Computed values

reaction of Si(OH)3-OH with HF in water that breaks the Si-O bond, extra explicit waters: 3, etchant: 1 M, mechanism: associative, path: alternative to the lowest found by DLPNO-CCSD(T)/CBS//B3LYP-D4 plus ωB97M-V/SMD solvation (remark: this method missed its lab check) => Gibbs energy barrier at 25 °C (largest rise from the reactants or any minimum reached first) 73.7 kJ/mol
AlSc (Pm-3m), Cl_i by r2SCAN => relaxation volume (216-site supercell) 25.2 Å³, distance from the defect atom to the nearest Al atom 2.29 Å, Bader charge of the Cl defect atom -1.41 e
6-cation-layer free-standing (10-10) slab of hexagonal wurtzite AlN (P63mc), 2×1 supercell, 2 NH3 adsorbed on each surface per 31 Å² cell by r2SCAN+rVV10 (remark: not checked against measurements; sensitive to the arrangement of H) => magnitude of the difference between its faces' vacuum levels 0.00 eV, change in ionisation energy from the bare film (from the bulk band edge, mean of both faces) -0.30 eV
low quartz (silicon(IV) oxide), (C_Si–O_i) defect complex, charge 0, C1 symmetry, local vibrational mode: the 2nd highest of 5, in a phonon gap by PBEsol at r2SCAN's lattice (remark: its lab check passed, but had no case like this) => harmonic wavenumber 1010 cm-1